According to r2SCAN, the self-trapped-hole peroxide state (q = +2) in a-In-Ga-Zn-O with In:Ga:Zn = 2:1:1 (on atoms within a few Å of an O site at the top of the valence band, originally bonded to Zn at 1.98 Å, In at 2.15 Å, In at 2.17 Å, In at 2.32 Å, Fermi level at the conduction band minimum, against the perfect film) (remark: a learned potential made the glass; not checked against measurements, and a related check on crystals missed; one site in one model) has a formation energy (charge +2) of 2.04 eV.
At the BEEF-vdW on rescaled rev-vdW-DF2 geometries level, a single iodine atom substituted into the copper lattice 4.1 Å beneath the (111) face (remark: the same calculation in rev-vdW-DF2 missed its lab check on pure metals) shows a substitution energy (I taken from gaseous HI minus ½ H2, Cu returned to solid Cu) of 2.47 eV.